| Compound | Space group | Theory | Difference in optical absorption threshold between polarizations [eV] | High-frequency dielectric constant ε∞ in the independent-particle approximation | Photovoltaic efficiency limit for an absorber thickness of 500 nm [%] | α at λ = 589 nm [per μm] |
|---|---|---|---|---|---|---|
| Cu₄TiSe₄ | No. 121 | r²SCAN+rVV10 with independent particles and HSE06's gap | 0.00 | 9.15 | 10.7 | 0.00 |